First-principles data

| crystal | case | theory | remark | ground-state q_Bader(Mo) [e] | final-state Bader charge of Mo, including the core-hole charge [e] | range (max − min) of Mo 3d5/2 shifts over like atoms in the initial-state approximation [eV] |
|---|---|---|---|---|---|---|
| uncovered (110) face of molybdenum | surface Mo atom (bonded to 10 Mo, and to O of the adsorbate; 0.2 Å above the adsorbate-free surface's top heavy atom; one of 2 alike) beside intact adsorbed W(CO)6, adsorption density 0.89 nm⁻² | r2SCAN on r2SCAN+rVV10 geometries | partly dissociated, with a bond stretched by over 18% | 0.17 | -0.24 | 0.05 |